molybdenum (110) with 0.5 monolayer of adsorbed oxygen in threefold hollow sites, forming a (2×1) superstructure, one impact of a neutral 25 eV Kr atom, incident along the normal, on a line that passes 0.97 Å from Mo 0.1 Å below the top and 1.70 Å from Mo at the top, slab at 0 K, at the moment of the greatest force on the projectile by RPBE on r2SCAN geometries (remark: not checked against measurements; one trajectory, not a mean) -> potential energy referenced to the undisturbed surface and a distant projectile 13.11 eV
uncovered Ru(0001) substrate, one impact of a neutral 75 eV Ar atom, normal incidence, impact line 0.77 Å from a top Ru atom and 1.30 Å from another Ru atom 2.0 Å below the top, slab at 0 K, at peak force on the projectile by r²SCAN (remark: not checked against measurements; one trajectory, not a mean) -> potential energy referenced to the undisturbed surface and a distant projectile 37.42 eV